Simulation summary

Q: What does r2SCAN give for Cs-site K (K(Cs)) in ordered Cs0.5Rb1.5CuP (Pm) (1 out of 4)?
A: The energy of substitution is -0.03 eV.

Task: estimate the r2SCAN result for Ni2CaF6 (C2/m).
Answer: volume per atom 12.7 Å^3/atom